hydroxylated m-ZrO2(-111) with 4.5 × 10¹⁴ bridging OH/cm², MoCl5 adsorbed on a full inhibitor layer of ethanol (bound by EtOH + OH* → C2H5O* + H2O; 4.5 per nm²), less one molecule per cell,, 1.33 nm² surface unit cell by r²SCAN+rVV10 -> nearest-neighbor distance from the molecule's Cl to surface Zr 2.89 Å, nearest-neighbor distance from the molecule's Mo to surface O 1.98 Å, z(Mo, precursor) − z(top heavy atom, undisturbed layer) -0.4 Å, Q_Bader(adsorbate) -0.30 e